First-principles data

| formula | space group | functional | remark | result |
|---|---|---|---|---|
| Ca2SnGeTe4 | P2/m, No. 10 | B3LYP | - | lowest optical-branch frequency at the BZ center (negative for an imaginary mode) -60.94 cm^-1 |
| CaGeSi | Imma | SG4 | - | enthalpy of formation -0.39 eV per atom |
| Li2YSbTe3Se | Pm, No. 6 | PET-OMAD-S (machine-learned potential) | - | mean atomic volume 26.3 Å3/atom |
| K3NaN4F2 | Cm, No. 8 | optB88-vdW | - | density of states N(E) averaged over approximately E_F ± 0.2 eV 0.450 states/eV per atom |
| CaTiPt2Sn | I-4m2, No. 119 | DFT-r2SCAN | - | enthalpy of formation -0.87 eV per atom |
| CsKCu2Cd2S4 | Cmm2, No. 35 | LDA+U | doubtful: the cell and its end members may not have kept one structure | energy relative to the composition-weighted average of CsCuCdS2 and KCuCdS2 in their Cmme forms 7.196 meV per atom |
| Al8As7Sb | P-4m2, No. 115 | PET-OMat-S+D3(BJ) (machine-learned potential) | without LO-TO splitting | maximum zone-center phonon frequency (no LO-TO splitting) 389 cm^-1 |
| BaSr3Mg2Sb4 | Cm, No. 8 | sX-LDA | - | calculated direct band gap 1.323 eV |
| Sr2MnZnO2Se2 | Cm, No. 8 | DFT-r2SCAN | - | mean atomic volume 21.0 Å3/atom |
| Sc3Ru2Ir | P4/mmm, No. 123 | SevenNet-0 (machine-learned potential) | without LO-TO splitting | maximum zone-center phonon frequency (no LO-TO splitting) 253 cm^-1 |
| Rb2SrMgBi2 | P-4m2, No. 115 | DFT-PBEsol | - | Hill-averaged shear modulus G_H 9.45 GPa; VRH Young's modulus 24.08 GPa; elastic modulus C11 34.37 GPa; elastic modulus C12 9.84 GPa; elastic modulus C13 10.97 GPa |
| NbAu4 | C2/m, No. 12 | WC | - | density of states N(E) averaged over approximately E_F ± 0.4 eV 0.762 states/eV per atom |